{"formula": "monoclinic CaLa₃Cd₄Si₄", "sg": "#12", "xc": "DFT (PBEsol)", "remark": "doubtful: the cell and its end members may not have kept one structure", "mixing energy relative to LaCdSi and CaCdSi in the P63/mmc structure [meV per atom]": 8.130}